First-principles data

crystal, space group, case, functional, remark, ⁷³Ge Fermi contact hyperfine interaction [MHz], anisotropic ⁷³Ge hyperfine coupling constant b (A∥ = a + 2b) [MHz]
zinc-blende SiGe, -, "point defect Coᵢ, an ordered alloy, charge 0, spin 3/2, about Td symmetry, nucleus: Ge with 4 Si at 2.40 to 2.41 Å, 4.86 Å from the atom with the most spin, mean of 4 alike", HSE06, the isotropic part lacks core polarization, -9.88, -0.17
Ge, -, "As_Ge–V_Ge center, at the measured lattice, charge 0, spin 1/2, about Cs symmetry, nucleus: Ge with 4 Ge at 2.44 to 2.48 Å, 2.48 Å from the atom with the most spin, mean of 2 alike", PBEsol on HSE06 geometries, "probably depends on the cell's size; sensitive to the k-mesh; rough, as it's sensitive to the k-mesh; the isotropic part lacks core polarization", -7.93, -1.83
quartz-type GeO₂, -, "Al_Ge–Si_Ge center, charge 0, spin 1/2, about C1 symmetry, nucleus: Ge with 4 O at 1.72 to 1.82 Å, 1.82 Å from the atom with the most spin", PBEsol on HSE06 geometries, "HSE06, which gave the structure, may spread the hole too far; the isotropic part lacks core polarization", 11.6, 0.25
cubic Y2O3, Ia-3, "Ge on Y's site next to Si on Y's site, charge +1, spin 1/2, on the Y site with 6 O at a mean 2.28 Å and the Y site with 6 O at a mean 2.28 Å, about C1 symmetry, nucleus: Ge with 3 O at 1.82 to 1.89 Å, part of the defect and with the most spin", r2SCAN on HSE06 geometries, this charge is never the stable one; the isotropic part lacks core polarization, -753, -16.3
α-Al₂O₃, "R3̄c, no. 167", "Ge_Al–Ge_Al center, charge -1, spin 1/2, about C1 symmetry, nucleus: Ge with 6 O at 2.05 to 2.31 Å, part of the defect, 3.43 Å from the atom with the most spin", HSE06, this charge is never the stable one; the isotropic part lacks core polarization, -5.23, -0.06
beta-Ga₂O₃, "C2/m, no. 12", "Be_Ga–Ge_Ga center, charge +1, spin 1/2, on the Ga site with 4 O at a mean 1.84 Å and the Ga site with 4 O at a mean 1.84 Å, about C1 symmetry, nucleus: Ge with 4 O at 1.76 to 1.78 Å, part of the defect, 3.35 Å from the atom with the most spin", HSE06, the isotropic part lacks core polarization, 0.26, -0.06